Calculations on an O atom (bonded to 1 In, 2 Ga and 1 Zn; 2.77 Å from the defect) at an O vacancy holding one H (charge -1; as H on metal; the missing O was bonded to 3 In; nearest metals In at 1.6 Å, In at 2.1 Å, In at 2.2 Å, Ga at 2.9 Å and Ga at 3.5 Å) in a-InGaZnO₄ (cooling rate 3 K/ps) with LAK on r2SCAN geometries (remark: such values missed their lab check; a learned potential made the glass; metals trap two of the electrons, and in HSE06 such forms are almost never as stable as charge +1) yield a quadrupole coupling C_Q of ¹⁷O of 4.73 MHz.
Calculations on an O atom (bonded to 3 In and 1 Zn; 3.77 Å from the defect) at interstitial H (charge -1; as a hydroxyl; nearest metals In at 2.6 Å, Zn at 2.6 Å, In at 2.6 Å, Zn at 2.7 Å and In at 2.9 Å) in In-Zn-O in the amorphous phase (In:Zn at. ratio 1:1) with HSE06 on r2SCAN geometries (remark: such values missed their lab check; a learned potential made the glass; it may ionize in a larger cell; metals trap two of the electrons, and in HSE06 such forms are almost never as stable as charge +1) yield a quadrupole coupling C_Q of ¹⁷O of -2.11 MHz.
Calculations on an O atom (bonded to 2 In and 2 Ga; 2.57 Å from the defect) at an O vacancy (charge +2; the missing O was bonded to 4 In; nearest metals In at 2.4 Å, Ga at 2.4 Å, In at 2.6 Å, In at 2.7 Å and In at 2.7 Å) in amorphous indium gallium zinc oxide with an atomic ratio of In:Ga:Zn = 3:1:1 with r²SCAN (remark: such values missed their lab check; a learned potential made the glass; the structure isn't a minimum in HSE06) yield a quadrupole coupling C_Q of ¹⁷O of 2.67 MHz and a field-gradient asymmetry η of 0.77.
With r²SCAN, we obtain for an O atom (bonded to 1 Ga and 3 Zn; 3.43 Å from the defect) at an O vacancy (charge 0; the missing O was bonded to 1 In, 1 Ga and 2 Zn; nearest metals Ga at 1.7 Å, Zn at 1.7 Å, In at 1.8 Å, Zn at 2.3 Å and In at 3.4 Å) in amorphous indium gallium zinc oxide with an atomic ratio of In:Ga:Zn = 1:1:2 (remark: such values missed their lab check; a learned potential made the glass; the sign means little, as η is near 1) a quadrupole coupling C_Q of ¹⁷O of -1.56 MHz and a field-gradient asymmetry η of 0.99.
With LAK on r2SCAN geometries, we obtain for an O atom (bonded to 1 In, 1 Ga and 2 Zn; 3.25 Å from the defect) at interstitial H (charge +1; as a hydroxyl; nearest metals Ga at 2.4 Å, Zn at 2.5 Å, Zn at 2.8 Å, Zn at 2.9 Å and Zn at 2.9 Å) in amorphous indium gallium zinc oxide with an atomic ratio of In:Ga:Zn = 1:3:2 (remark: such values missed their lab check; a learned potential made the glass) a quadrupole coupling C_Q of ¹⁷O of -3.48 MHz.
Calculations on an O atom (bonded to 2 In and 1 Ga; 3.18 Å from the defect) at an O vacancy (charge +2; the missing O was bonded to 3 In; nearest metals In at 2.3 Å, In at 2.5 Å, In at 3.0 Å, In at 3.2 Å and In at 3.5 Å) in amorphous In-Ga-Zn oxide (In:Ga:Zn = 10:1:1) with r²SCAN (remark: such values missed their lab check; a learned potential made the glass) yield a quadrupole coupling C_Q of ¹⁷O of 5.20 MHz and a field-gradient asymmetry η of 0.53.
With HSE06 on r2SCAN geometries, we obtain for an O atom (bonded to 2 In, 1 Ga and 1 Zn; to 1 In, 1 Ga and 2 Zn without the defect; 2.68 Å from the defect) at interstitial H (charge -1; as H on metal; nearest metals Ga at 1.6 Å, Zn at 2.1 Å, In at 3.1 Å, Zn at 3.2 Å and In at 3.3 Å) in amorphous indium gallium zinc oxide with an atomic ratio of In:Ga:Zn = 3:1:2 (remark: such values missed their lab check; a learned potential made the glass; usually not the lowest form at this charge; includes a lasting rearrangement of the glass) a quadrupole coupling C_Q of ¹⁷O of 2.19 MHz.
With LAK on r2SCAN geometries, we obtain for an O atom (bonded to 2 In, 1 Ga and 1 Zn at 1.93 to 2.16 Å) (the higher in coupling of 2 such) in amorphous indium gallium zinc oxide with an atomic ratio of In:Ga:Zn = 2:1:1 (pristine, quenched model 2) (remark: such values missed their lab check; a learned potential made the glass; the sign means little, as η is near 1) a quadrupole coupling C_Q of ¹⁷O of 0.92 MHz.